DFT results

| Crystal | Symmetry | Functional | Bulk elastic modulus [GPa] |
|---|---|---|---|
| Zn$_3$Mn$_5$O$_8$ | #166 | r2SCAN+U | 172 |
| Ba2Fe3CdAs4 | P4/nmm | DFT-PBEsol | 76 |